DFT results

rVV10 run on CS2 (P42/mnm), at 1.5 GPa finished: enthalpy difference with respect to the Pnma structure = 19.31 meV atom⁻¹
PET-OMAD-S (machine-learned potential) run on HCl (hydrogen chloride) (#221), P = 1.5 GPa (remark: doubtful: it includes the strain energy of another functional's geometry) finished: enthalpy difference with respect to the Pnma structure = 1604 meV atom⁻¹